First-principles data

## tetragonal GdNpO4 [P4/mmm]
r2SCAN+U results
volume: 12.9 Å³ per atom

## Y5CoIn2 [Pbam]
r2SCAN meta-GGA results
electrons per atom (filled shells, Y 4d): 2.0
band centre from the Fermi level (filled shells, Y 4d): -1.43 eV
electrons per atom (filled shells, Co 3d): 7.8
band centre from the Fermi level (filled shells, Co 3d): -2.02 eV
electrons per atom (filled shells, In 5s): 1.2
band centre from the Fermi level (filled shells, In 5s): -5.68 eV

## triclinic CaFeP2O7 [P-1]
r2SCAN+U results
bulk modulus: 82 GPa

## trigonal RuRh [P-3m1]
r2SCAN meta-GGA results
plasma frequency: 7.41 eV
rms Fermi velocity: 5.23 ×10⁵ m/s
resistivity times mean free path: 5.20 ×10⁻¹⁶ Ω m²
lowest plasma frequency: 6.01 eV
highest plasma frequency: 8.02 eV
resistivity times mean free path along best axis: 4.47 ×10⁻¹⁶ Ω m²

## tetragonal CuAgZn5 [P4/mmm]
r2SCAN meta-GGA results
states at the Fermi level per eV per atom of its element (Cu 3d): 0.063
states at the Fermi level per eV per atom of its element (Ag 4d): 0.043
states at the Fermi level per eV per atom of its element (Zn 3d): 0.006

## ScInSeS [R3m]
r2SCAN meta-GGA results
field gradient Vzz (Sc): 0.51 ×10²¹ V/m²
field gradient's asymmetry (Sc): 0.00
quadrupole coupling size (Sc): 2.72 MHz
highest NQR line (Sc): 0.583 MHz
field gradient Vzz (In): -3.89 ×10²¹ V/m²
field gradient's asymmetry (In): 0.00

## monoclinic CeNbO4
r2SCAN+U results
electron effective mass: 2.10 electron masses

## Cs3CaV2O8 [C2/m]
r2SCAN meta-GGA results
mean Bader charge (Cs): 0.87 e
mean Bader charge (Ca): 1.65 e
mean Bader charge (V): 2.22 e
mean Bader charge (O): -1.09 e

## monoclinic Rb2Cd3O4 [C2/c]
HSE06 hybrid DFT results
calculated least direct gap: 2.06 eV
calculated band gap with spin-orbit coupling: 2.06 eV

## tetragonal K4GeBr6 [P4/mnc]
r2SCAN+rVV10 shifted to the HSE06 gap results
refractive index at 589 nm (across c): 1.94
refractive index at 589 nm (along c): 1.98

## tetragonal Cs2RbHg2F7 [I4/mmm]
r2SCAN+SOC results
valence spin splitting: 0.00 meV
valence spin splitting coefficient α: 0.00 eV Å
conduction spin splitting: 0.00 meV
conduction spin splitting coefficient α: 0.00 eV Å

## orthorhombic Sc2ZrNiAu2Al3 [Amm2]
r2SCAN meta-GGA results
nearest neighbours (Ni–Al): 2.51 Å
nearest neighbours (Au–Al): 2.68 Å
nearest neighbours (Zr–Ni): 2.71 Å
nearest neighbours (Sc–Ni): 2.74 Å